We ran PBEsol+D3 on the (100) facet of Cl3 Rb1 Sn1 (space group P21/m) (5.5 Å film) and found that its electron affinity is 2.72 eV.
When the (001) facet of Br1 H1 In1 (space group C2/m) (13.4 Å film) is calculated with HSE03, the electron affinity is 2.71 eV.
We ran PBEsol on the (100) facet of As5 B4 Ga1 (space group Imm2) (3.5 Å film) and found that its electron affinity is 4.15 eV.
When the (11-20) surface of Cd3ZnS3Te (space group P3m1) (4.1 Å film) is calculated with r2SCAN, the electron affinity is 3.35 eV.
When the (100) facet of Cr1 La1 N4 Y1 (space group P21/m) (10.5 Å film) is calculated with r2SCAN, the electron affinity is 3.90 eV.
When the (100) facet of Cl4 Cs2 O2 Os1 (space group I4/mmm) (10.8 Å film) is calculated with PBEsol, the electron affinity is 4.46 eV.
When the (100) facet of As4 Be1 Ge2 Zn1 (space group I-4) (8.3 Å film) is calculated with SOGGA, the electron affinity is 4.49 eV.
We ran HISS on the (010) facet of Ba1 Co1 O3 (space group Cmcm) (9.6 Å film) and found that its electron affinity is 2.49 eV.
When the (010) surface of Ga4AlAsSb4 (space group Cm) (4.3 Å film) is calculated with PBEsol, the electron affinity is 3.85 eV.
We ran HSE06 on Hg substituting for In (site 3 of 6) in a sheet of In6Ga2TeSe7 (1 in 12) (remark: doubtful) and found that its electron affinity is 5.61 eV.
When the (110) facet of Br2 Ca3 O4 Si1 (space group P-1) (8.8 Å film) is calculated with rVV10, the electron affinity is 2.64 eV.
We ran r2SCAN+SOC on the (010) facet of ordered Hg0.5Zn0.5Se0.5Te0.5 (space group Pmn21) (8.7 Å film) and found that its electron affinity is 3.87 eV.
We ran PBEsol on the (010) facet of ordered PbSe0.6Te0.4 (space group Immm) (6.3 Å film) and found that its electron affinity is 3.46 eV.
When the (100) facet of ordered Si0.5Ge0.25Sn0.25 (space group P2/m) (13.3 Å film, hydrogen-capped) is calculated with HISS+SOC, the electron affinity is 3.74 eV.
We ran r2SCAN+D4 on the (010) facet of As1 Ga4 N2 P1 (space group Cm) (5.3 Å film) and found that its electron affinity is 4.36 eV.
We ran vdW-DF-C09 on the (100) facet of Ag1 O2 Rb1 (space group C2/c) (9.8 Å film) and found that its electron affinity is 4.45 eV.
We ran HSE06 on a Sb_Se center in a sheet of ordered GaTe0.25Se0.25S0.5 (1 in 4) (remark: doubtful) and found that its electron affinity is 5.12 eV.
We ran LDA on Br substituting for O (site 1 of 3) in a sheet of AsO2 (1 in 16) (remark: doubtful) and found that its electron affinity is 6.04 eV.
When the (11-20) surface of FrKCl2 (space group R-3m) (4.7 Å film) is calculated with r2SCAN+D3(BJ), the electron affinity is 0.94 eV.
We ran PBEsol on the (001) surface of Ta2TiO6 (space group P42/mnm) (8.9 Å film) and found that its electron affinity is 3.76 eV.
When the (001) facet of Ga1 K1 Se2 (space group C2/c) (10.7 Å film) is calculated with SCAN+rVV10, the electron affinity is 2.72 eV.
We ran r2SCAN+D3(BJ) on a 2D sheet of S1 Se5 Zr3 (space group P31m) (1 layer) and found that its electron affinity is 5.15 eV.
We ran HSEsol on the (100) facet of Mg1 Pb4 Se5 (space group C2/m) (12.2 Å film) and found that its electron affinity is 3.28 eV.
We ran HISS on a sheet of PtSSe (space group Cm) (1 layer) (remark: doubtful: this k-mesh is coarse for a metal) and found that its electron affinity is 4.65 eV.